Simulation summary

PBEsol+D3(BJ) run on As in Cmce, sheet, 3 layers finished: work function = 4.37 eV [lab value: As (R-3m): work function = 3.75 eV (polycrystal, not well substantiated, photoelectric)]
PBE+D3(BJ) run on NbWSe4 in C2/m, nanosheet, 1-layer finished: work function = 5.31 eV